First-principles data

crystal; symmetry; system; theory; remark; result
NiBiTe(11-20) slab; P3m1; 8.0 Å thick layer; DFT-PBEsol; doubtful; density of states within about 0.2 eV of the Fermi level 0.448 states/eV per atom
CaAu2Al(11-20) slab; R-3m; 6.7 Å thick layer; DFT-PBEsol; -; surface energy 0.98 J/m²